Simulation summary

Task: estimate the DFT (r2SCAN) result for BaCu3S3 (space group R-3).
Answer: mean Bader atomic volume of barium 26.1 Å³, mean Bader atomic volume of copper 13.3 Å³ and mean Bader atomic volume of sulfur 25.3 Å³

Q: What does r²SCAN shifted to the HSE06 gap give for Ba3ThF10 (space group Cmcm)?
A: The n_a(589 nm) is 1.55, the refractive index along the b axis at 589 nm is 1.54 and the refractive index along the c axis at 589 nm is 1.56.

Q: What does DFT (r2SCAN) give for ZrNiAs (space group Pnma)?
A: The bare intraband plasma frequency ħω_p is 2.73 eV, the unscreened plasma energy (minimum over polarisation directions) is 2.38 eV, the lowest plasmon energy is 19.57 eV, the solar absorptance of an opaque sample is 49 %, the visible light transmittance of a 10 nm film is 24 % and the spectral width of the hyperbolic regime is 0.00 eV.

Task: estimate the DFT (r2SCAN) result for AgCuPtF6 (space group P42nm) (remark: elastically unstable).
Answer: single-crystal elastic constant C11 70.9 GPa, single-crystal elastic constant C12 62.8 GPa, single-crystal elastic constant C13 67.1 GPa, single-crystal elastic constant C33 113 GPa, single-crystal elastic constant C44 -1.6 GPa and single-crystal elastic constant C66 32.9 GPa

Q: What does r²SCAN+U give for BaYNiO4 (space group I4mm)?
A: The bare intraband plasma frequency ħω_p is 1.84 eV, the unscreened plasma energy (minimum over polarisation directions) is 0.68 eV, the lowest plasmon energy is 1.66 eV, the width of the transparency window above the plasmon is 0.00 eV, the solar absorptance of an opaque sample is 77 % and the visible light transmittance of a 10 nm film is 79 %.

Q: What does DFT (r2SCAN) give for VFeB4 (space group P6/mmm)?
A: The interband imaginary permittivity ε″ at 0.5 eV is 69, the interband imaginary permittivity ε″ at 0.75 eV is 51, the interband imaginary permittivity ε″ at 1 eV is 46, the interband imaginary permittivity ε″ at 1.25 eV is 49, the interband imaginary permittivity ε″ at 1.5 eV is 41 and the interband imaginary permittivity ε″ at 2 eV is 30.

Q: What does DFT (r2SCAN) give for CrMnFe2N (space group P4/mmm)?
A: The V_zz(Cr) is -6.95 ×10²¹ V/m², the EFG asymmetry (Cr) is 0.00, the magnitude of C_Q(Cr) is 25.2 MHz, the Cr NQR frequency ν_NQR (highest line) is 12.6 MHz, the V_zz(Mn) is -2.57 ×10²¹ V/m² and the EFG asymmetry (Mn) is 0.00.

Q: What does r²SCAN+rVV10 shifted to the HSE06 gap give for KInP (space group C2/m)?
A: The theoretical blueshift of the absorption onset from the bandgap is 0.39 eV, the optical absorption edge at 10 μm⁻¹ (direct transitions only) is 2.29 eV, the 589 nm absorption coefficient due to k-conserving transitions is 5.1 per μm and the ideal solar cell efficiency η (thickness L = 0.5 μm, direct absorption) is 20.9 %.